Crystal & System & Method & Remark & Distance of closest approach (at 1 eV) [Å] & Distance of closest approach (at 3 eV) [Å] & Distance of closest approach (at 10 eV) [Å] & Distance of closest approach (at 30 eV) [Å] & Distance of closest approach (at 100 eV) [Å] & Distance of closest approach (at 300 eV) [Å] \\
\hline
an isolated pair of neutral Ru and Cs atoms & lowest electronic state found, head-on collision, by centre-of-mass energy & scalar-relativistic LDA & not checked against measurements & 1.903 & 1.830 & 1.676 & 1.477 & 1.217 & 0.974 \\
isolated neutral C–Se diatomic system & lowest electronic state found, head-on collision, by centre-of-mass energy & scalar-relativistic r2SCAN & not checked against measurements & 1.277 & 1.241 & 1.152 & 1.009 & 0.788 & 0.566 \\